DFT results

SrZnIn (space group C2/m, monoclinic)
functional: r2SCAN meta-GGA
product of resistivity and electron mean free path along the least favourable axis: 29.5 ×10⁻¹⁶ Ω m²

TlMnTeO6 (space group P312, trigonal)
functional: r2SCAN meta-GGA
net magnetic moment μ: 0.25 μB per atom

LaCuAs2 (space group P4/nmm)
functional: r2SCAN meta-GGA
mean La Bader volume: 21.4 Å^3
mean Cu Bader volume: 13.2 Å^3
mean As Bader volume: 24.5 Å^3

Np2Zr2O5Se2 (space group I4/mmm, tetragonal)
functional: r²SCAN shifted to the HSE06 gap
n_∞: 2.47
ε_∞: 6.08
refractive index at a wavelength of 589 nm: 2.54
long-wavelength refractive-index anisotropy: 0.137
double refraction for 589 nm light: 0.131
direct-transition absorption onset at α = 1 × 10⁴ cm⁻¹: 1.56 eV

PdTeSe (space group Pmn21, orthorhombic)
functional: r2SCAN meta-GGA
Se 4p electron count per atom (filled states): 4.4
occupied Se 4p band center relative to the Fermi level: -4.02 eV

NaBa3NbS6 (space group R-3c)
functional: r²SCAN+rVV10
magnitude of e²qQ/h at the Ba site: 40.3 MHz
max. NQR freq. (Ba): 21.2 MHz
EFG tensor eigenvalue V_zz for Nb: -0.43 ×10²¹ V/m²
asymmetry parameter of the electric field gradient at Nb: 0.00
magnitude of e²qQ/h at the Nb site: 3.35 MHz
max. NQR freq. (Nb): 0.559 MHz

Ag2AlBS4 (space group I-4, tetragonal)
functional: r2SCAN meta-GGA
computed E_g: 2.56 eV

TlCaCrCl6 (space group P-31c, trigonal)
functional: r²SCAN+U+rVV10 shifted to the HSE06 gap
n(E ⊥ c) at 589 nm: 1.90
c-axis refractive index at 589 nm: 1.91

Np(P2S6)2 (space group I41/a, tetragonal)
functional: r2SCAN meta-GGA
EFG tensor eigenvalue V_zz for P: -3.30 ×10²¹ V/m²
asymmetry parameter of the electric field gradient at P: 0.63

ordered ZnSe0.5S0.5 (space group P-4m2, tetragonal)
functional: GW (G0W0 from r²SCAN)
computed minimum vertical gap between the valence and conduction bands: 3.09 eV
quasiparticle weight at the valence band maximum: 0.79
QP weight at the CBM: 0.81
bandgap calculated with spin–orbit coupling (SOC): 3.01 eV
computed min. direct gap (incl. SOC): 3.01 eV

C5H4CuN3O (space group Pnma, orthorhombic)
functional: r²SCAN+rVV10
net magnetic moment μ: 0.00 μB per atom

Na4Y3NpS8 (space group R-3m, rhombohedral)
functional: r2SCAN meta-GGA
in-plane (ab) electron effective mass: 0.45 m0
c-axis electron effective mass: 0.76 m0

TlInPaBr6 (space group P-31c, trigonal)
functional: r²SCAN+rVV10
first-neighbor distance r(Pa–Br): 2.81 Å
first-neighbor distance r(In–Br): 3.24 Å
first-neighbor distance r(Tl–Br): 3.28 Å

SrLaAuS3 (space group Cmcm, orthorhombic)
functional: r2SCAN meta-GGA
remark: elastically unstable
second-order elastic constant C11: 118 GPa
second-order elastic constant C12: 38.5 GPa
second-order elastic constant C13: 25.5 GPa
second-order elastic constant C22: 74.0 GPa
second-order elastic constant C23: 33.1 GPa
second-order elastic constant C33: 90.0 GPa

Ba2HfTe2S2 (space group I4/mmm)
functional: r²SCAN+rVV10 shifted to the HSE06 gap
n(E ⊥ c) at 589 nm: 3.20
c-axis refractive index at 589 nm: 3.29

ZnNi2TeO6 (space group Pnnm, orthorhombic)
functional: r²SCAN+U
enthalpy of formation: -1.30 eV atom⁻¹